Boltzmann equation in r2SCAN gives Sr4CaO5 in I4/m a mean width of the phonons, as a share of their frequency, at 600 K by the Boltzmann equation in r2SCAN of 9.56 %. Boltzmann equation in r2SCAN gives SrMgCoN2 in C2/m (temperature: 600) a mean width of the phonons, as a share of their frequency, at 600 K by the Boltzmann equation in r2SCAN of 4.15 % and a share of the lattice thermal conductivity that is tunnelling between modes at 600 K by the Boltzmann equation in r2SCAN of 5.42 %.